Simulation summary

According to DFT-r2SCAN, Cd4ZnMgO6 (P3m1) has a directionally averaged hole effective mass (harmonic mean) of 0.422 m0.
According to optB88-vdW, HfTiCN (R3m) has a N(E) within ~0.4 eV of E_F of 0.294 states/eV per atom.